| Formula | Symmetry | Case | Theory | Result |
|---|---|---|---|---|
| scandium titanium nitride Sc3TiN4 | Cmmm, No. 65 | H interstitial | DFT (r2SCAN) | E_bind (single H interstitial) -1.58 eV; volume change on inserting one H atom 5.0 Å^3; change in total magnetic moment of the cell on adding one H atom 0.00 μ_B |
| magnesium indium aluminum telluride MgInAlTe4 | I-4, No. 82 | - | hybrid DFT (HSE06) | cell volume per atom 34.2 Å^3/atom |
| magnesium hafnium sulfide Mg6HfS8 | Fm-3m, No. 225 | - | DFT (r2SCAN) | modulus of elasticity in shear 47 GPa; tensile modulus 115 GPa |
| Cd3S2Te | Cmc2_1, No. 36 | - | hybrid DFT (HSE06) | calculated bandgap 1.95 eV |